First-principles data

Task: estimate the DFT-HSE06 result for the (100) surface plane of tetragonal NiPRh (P4/nmm) (thickness t = 6.9 Å).
Answer: electron work function 4.87 eV

Q: What does HISS give for the (110) surface plane of monoclinic AuIn2Pd8 (C2/m) (thickness t = 7.7 Å)?
A: The electron work function is 4.67 eV.